{"compound": "S₂W", "system": "isolated sheet, +2% biaxial strain in its plane", "method": "SevenNet-0 (machine-learned potential)", "energy relative to the unstrained cell [meV/atom]": 12.05, "mean in-plane stress, positive in tension [N/m]": 3.166}
{"compound": "chalcopyrite AgAlSe₂", "system": "-3% biaxial strain in the (110) plane", "method": "PBE", "energy relative to the unstrained cell [meV/atom]": 11.96, "mean in-plane stress, positive in tension [GPa]": -2.490}
{"compound": "orthorhombic AlAs₃Ga₅P₃", "space_group": "Pmm2", "system": "-1% uniaxial strain along [001]", "method": "GFN1-xTB (tight binding)", "energy relative to the unstrained cell [meV/atom]": 0.420, "uniaxial stress, positive in tension [GPa]": -0.581}
{"compound": "rhombohedral perovskite AlBiO₃", "system": "+2% biaxial strain in the (0001) plane", "method": "r2SCAN", "energy relative to the unstrained cell [meV/atom]": 10.64, "mean in-plane stress, positive in tension [GPa]": 7.852}
{"compound": "orthorhombic CrLiNaO₄", "space_group": "Cmcm", "system": "+2.25% shear strain between [001] and [100]", "method": "optB88-vdW", "energy relative to the unstrained cell [meV/atom]": 0.593, "shear stress [GPa]": 0.664}
{"compound": "NiMn", "space_group": "P4/mmm", "system": "-1.5% uniaxial strain along [001]", "method": "MEAM (force field)", "energy relative to the unstrained cell [meV/atom]": 0.918, "uniaxial stress, positive in tension [GPa]": -1.654}
{"compound": "rhombohedral Mg₃S₂Se₅Zn₄", "space_group": "R3m", "system": "+2.25% shear strain between [1-100] and [0001]", "method": "PET-OMAD-S (machine-learned potential)", "energy relative to the unstrained cell [meV/atom]": 0.625, "shear stress [GPa]": 0.385}
{"compound": "monoclinic ordered InGa₀.₅Al₀.₅O₃", "space_group": "Cm", "system": "+1% biaxial strain in the (001) plane", "method": "SevenNet-l3i5+D3(BJ) (machine-learned potential)", "energy relative to the unstrained cell [meV/atom]": 1.727, "mean in-plane stress, positive in tension [GPa]": 2.297}
{"compound": "orthorhombic ordered LaNiGa₁.₅Al₀.₅", "space_group": "Amm2", "system": "-3% biaxial strain in the (010) plane", "method": "MACE-MPA-0 (machine-learned potential)", "energy relative to the unstrained cell [meV/atom]": 19.23, "mean in-plane stress, positive in tension [GPa]": -5.318}
{"compound": "tetragonal FLaO", "system": "-1.2% uniaxial strain along [110]", "method": "PBE+D3", "energy relative to the unstrained cell [meV/atom]": 1.286, "uniaxial stress, positive in tension [GPa]": -2.135}
{"compound": "hexagonal diamond Si", "system": "-1.5% biaxial strain in the (0001) plane", "method": "modified Tersoff (force field)", "energy relative to the unstrained cell [meV/atom]": 6.545, "mean in-plane stress, positive in tension [GPa]": -3.566}
{"compound": "tetragonal CaO₄W", "system": "-2% biaxial strain in the (001) plane", "method": "PBE", "remark": "doubtful", "energy relative to the unstrained cell [meV/atom]": 5.874}